Simulation summary

Compound & Symmetry & Method & Result & observed \\
\hline
CaPtSn₂O₆ & Cmmm, #65 & r2SCAN & density 7.44 g/cm3; formation energy with respect to competing phases 23 meV per atom; E_coh 5.03 eV/atom & - \\
Hf₄RhN₂ & I4/mmm, #139 & PBEsol & density 13.86 g/cm3; formation energy with respect to competing phases 72 meV per atom; density of states at the Fermi level 0.55 per eV per atom & - \\
AgPb2Ni2V3O12 & I41/acd & r2SCAN+U & volume 13 Å^3/atom & - \\
NaCaSnBrCl₄ & Cm, #8 & DD-RSH-CAM with spin-orbit coupling & theoretical DD-RSH-CAM direct–fundamental gap difference Eg,dir − Eg 0.02 eV & - \\
α-tin(II) sulfide & - & HSE06 & theoretical bandgap 1.4 eV & band gap 1.07 eV \\
ZnBe₄Te₅ & P3m1, #156 & HSE06 & theoretical minimum vertical gap between the valence and conduction bands 3.24 eV & - \\
PdO2 & Pnma & HSE06 & theoretical minimum vertical gap between the valence and conduction bands 2.17 eV & - \\
YBeSi & P6₃/mmc, #194 & PBEsol & bulk elastic modulus 101 GPa & - \\